{"compound": "GaN(10-10), with one OH on each top Ga and one H on each top N", "system": "recoil ejection of OH from the surface, kick along the outward normal to the group OH as a whole, which has 1 O-Ga bond to the surface and whose O lies 0.48 Å below the highest atom, 0.99 nm² cell at 0 K, one trajectory after a recoil of 5.243 eV", "method": "r2SCAN molecular dynamics", "attractive force drawing OH back to the surface after 7.28 fs [eV/Å]": 3.26, "attractive force drawing OH back to the surface after 15.85 fs [eV/Å]": 2.67, "attractive force drawing OH back to the surface after 26.35 fs [eV/Å]": 1.53, "attractive force drawing OH back to the surface after 39.85 fs [eV/Å]": 0.83, "attractive force drawing OH back to the surface after 57.85 fs [eV/Å]": 0.45, "attractive force drawing OH back to the surface after 78.85 fs [eV/Å]": 0.24}